| Compound | Symmetry | Theory | Remark | Highest optical phonon frequency at Γ [cm⁻¹] |
|---|---|---|---|---|
| Co6NiGe4 | P3m1 | r2SCAN meta-GGA | doubtful; without LO-TO splitting | 308 |